At the PBEsol level, CuAg (Pmmn) shows a Poisson's ratio (Voigt–Reuss–Hill average) of 0.383, a longitudinal wave speed c<sub>L</sub> in a polycrystal of 4.267 km/s, a transverse sound velocity v<sub>t</sub> of the polycrystalline aggregate of 1.860 km/s and a Debye temperature Θ<sub>D</sub> from the average sound velocity of 258.4 K. According to HSE06, MgScPtRh (F-43m) has a Poisson's ratio (Voigt–Reuss–Hill average) of 0.363.